{"formula": "Mo", "sg": "Im-3m", "case": "Cl trapped at a vacancy", "xc": "r2SCAN meta-GGA", "remark": "not checked against measurements", "log₁₀(N_vac/N_host) for a trapped Cl fraction of 0.5 at T = 100 °C": -83.2, "log₁₀(N_vac/N_host) for a trapped Cl fraction of 0.5 at T = 400 °C": -46.5, "log₁₀(N_vac/N_host) for a trapped Cl fraction of 0.5 at T = 800 °C": -29.4}
{"formula": "interstitial molecular O2 in amorphous Ga2O3", "case": "at a site beside a void where it rests at charge 0 as a triplet O2 molecule, with O bonded to no metal, and O bonded to no metal, Fermi level at the conduction band minimum, against O2 gas", "xc": "HSE06 hybrid DFT", "remark": "a learned potential made the glass; not checked against measurements, and a related check on crystals missed; without dispersion; one site in one model", "defect formation energy, q = 0 [eV]": 1.78, "defect formation energy, q = -1 [eV]": 0.74, "defect formation energy, q = -2 [eV]": -0.84}
{"formula": "amorphous HfO2 between TaN(001) electrodes with 4.8 more O per nm²", "case": "O atom (bonded to 2 Hf at 2.01 to 2.10 Å and 1 Ta at 2.38 Å; 1.8 Å from the defect's centre; 2.2 Å into the amorphous HfO2 from the electrode's outer plane) at an O vacancy (3.8 Å into the amorphous HfO2 from the electrode's outer plane) in a stack", "xc": "LAK ΔSCF on r²SCAN geometries", "remark": "atoms' shifts narrowly missed their lab check; one small model of the interface; the stack has a lower, rebuilt form; the shift's zero is unsure by a few tenths of an eV", "EB(O 1s) − ⟨EB⟩(O 1s in defect-free amorphous HfO2, 3–5.5 Å from the metal) [eV]": 0.04}
{"formula": "gas-phase reaction TaF4I → TaF3I + F", "xc": "PBE0-D3(BJ)", "bond dissociation enthalpy at 298 K [kJ mol⁻¹]": 551.9, "entropy change of the reaction at 298 K and 1 bar [J/(mol K)]": 152}
{"formula": "interstitial selenium atom inside an isolated WSe2 monolayer (2H polytype) with both in-plane lattice constants expanded by 2%", "xc": "r²SCAN+rVV10", "remark": "the same atoms are lower as another defect; not checked against measurements", "formation energy in the neutral charge state (μ_Se from bulk Se) [eV]": 4.96, "formation energy at q = 0 under tungsten-rich conditions [eV]": 5.76, "formation energy at q = 0 under selenium-rich conditions [eV]": 4.96}
{"formula": "a-InGaZnO4 (cooling rate 3 K/ps)", "case": "Ga atom (neighbours O at 1.87, 1.88, 1.89, 1.96 and 1.98 Å; nearest metal Zn at 2.82 Å; 4.97 Å from the defect) at an O vacancy (charge +1; the missing O was bonded to 2 Ga and 2 Zn; nearest metals Ga at 1.8 Å, Zn at 2.0 Å, Zn at 2.3 Å, Ga at 2.4 Å and Ga at 3.6 Å)", "xc": "r2SCAN meta-GGA", "remark": "a learned potential made the glass; this form is never the stable one in HSE06", "site-projected s spin magnetisation (PAW sphere) [electrons]": 0.003, "atomic p spin population (PAW sphere) [electrons]": 0.004, "d spin density integrated over the atom's PAW sphere [electrons]": 0.002}
{"formula": "isolated Cr⁰–Kr⁰ atom pair", "case": "lowest electronic state found, relative to the separate atoms", "xc": "scalar-relativistic ωB97M-V", "remark": "not checked against measurements", "pair potential V(r) at r = 2 Å [eV]": 2.544, "pair potential V(r) at r = 2.2 Å [eV]": 1.317, "pair potential V(r) at r = 2.4 Å [eV]": 0.673, "pair potential V(r) at r = 2.6 Å [eV]": 0.374, "pair potential V(r) at r = 2.8 Å [eV]": 0.227, "pair potential V(r) at r = 3 Å [eV]": 0.149}
{"formula": "the first intermediate in the aqueous cleavage of the Si-Si bond of SiH2(SiH3)-SiH3 (a cluster model of silicon) by OH⁻", "case": "3 further explicit waters, etchant at 1 mol/L, associative path; at this point: adduct", "xc": "ωB97M-V/SMD//B3LYP-D4", "Wiberg bond order between the central Si and the leaving Si": 0.96, "IAO net charge q(Si) of the central atom [e]": 0.40, "IAO partial charge of the leaving silicon atom [e]": 0.34, "Wiberg bond index of the newly formed Si–O bond": 0.35}
{"formula": "[WOF6]²⁻(aq)", "case": "pentagonal bipyramidal, singlet", "xc": "B3LYP-D4/C-PCM with no outer waters", "highest harmonic vibrational frequency [cm^-1]": 949}
{"formula": "gas-phase ligand exchange Ni(CH2CHCH2)Cp + AlCl3 → Ni(CH2CHCH2)Cl + AlCpCl2", "xc": "transition-state theory with Eckart tunneling on r²SCAN-D4//ωB97X-D3(BJ)", "remark": "not checked against measurements; in ωB97M-V at 300 °C it's limited by the products' separation, so only an upper bound; overstated, as the saddle lies below the reactants", "log10 k_HPL at 100 °C (k in cm³/molecule/s)": -22.9, "log10 k_HPL at 200 °C (k in cm³/molecule/s)": -19.7, "log10 k_HPL at 300 °C (k in cm³/molecule/s)": -17.6, "log10 k_HPL at 400 °C (k in cm³/molecule/s)": -16.1}
{"formula": "Ag on the Al sublattice at the Σ5 (210)[001] symmetric tilt GB of Cu3Au-type Al3Sc", "case": "one solute atom per 1.12 nm²", "xc": "DFT (PBEsol)", "remark": "not checked against measurements", "solute segregation energy to the energetically preferred site from a substitutional site in bulk Al3Sc (negative if bound) [eV]": -0.55}
{"formula": "β-Si3N4(0001) with 6.0 F and 6.0 NH per nm²", "case": "surface F atom (bonded to Al of the adsorbate; 1.8 Å above the adsorbate-free surface's top heavy atom) beside reacted AlMe2(OiPr) (split into C4H10AlFO (with F from the slab, on F) and CH3 (on Si)), coverage 0.67 per nm²", "xc": "HSE06 ΔSCF on r²SCAN+rVV10 geometries", "remark": "its lab check passed, but had no case like this; other products may be lower", "F 1s BE (vs. E_vac of the adsorbate-free surface, one-point calibration to experiment) [eV]": 690.15}
{"formula": "Al(CH3)3* + TaI5* -> Al(CH3)3I* + TaI4* on Al-terminated Al3Ta (110)", "xc": "harmonic transition-state theory on r²SCAN+rVV10//rev-vdW-DF2", "remark": "the same calculation in rev-vdW-DF2 missed its lab check on barriers; only an estimate, as no saddle converged; further bonds break past the saddle", "log10 of the forward rate constant in s⁻¹ at 200 °C, per site at unit coverages": 4.8, "log10 of the forward rate constant in s⁻¹ at 300 °C, per site at unit coverages": 6.0, "log10 of the forward rate constant in s⁻¹ at 400 °C, per site at unit coverages": 6.9, "log10(k_rev/s⁻¹) at 300 °C, per site at unit coverages": -0.3}
{"formula": "h-BN-like GaN with 8.33% La substitution on the cation sublattice, layers constrained to be planar", "case": "clamped to the wurtzite phase's (0001) plane at -2% biaxial strain, one quasi-random Ga44La4N48 cell", "xc": "DFT-LDA", "remark": "the same calculation in HSE06 missed its lab check", "calculated band gap Eg (counting any defect levels) [eV]": 1.22}
{"formula": "one zirconium atom on an unsupported, defect-free monolayer of 1H-MoS2", "case": "at the transition state for passing through", "xc": "r²SCAN+rVV10", "perpendicular distance from the mid-plane of the sheet [Å]": 0.71, "Bader charge of Zr [e]": 1.73, "Hirshfeld spin moment of Zr [μ_B]": 0.00, "total spin moment of the cell [μ_B]": 0, "shortest zirconium–sulfur distance [Å]": 2.34, "shortest zirconium–molybdenum distance [Å]": 2.54}
{"formula": "an isolated pair of neutral Mn and Bi atoms", "case": "lowest electronic state found, classical scattering by the repulsive part of the potential, by centre-of-mass energy", "xc": "scalar-relativistic CCSD(T)", "remark": "not checked against measurements; less sure, as one determinant describes the pair poorly", "transport cross-section σtr at E = 100 eV [Å²]": 4.98, "transport cross-section σtr at E = 300 eV [Å²]": 3.09, "transport cross-section σtr at E = 1000 eV [Å²]": 1.68, "transport cross-section σtr at E = 3000 eV [Å²]": 0.916}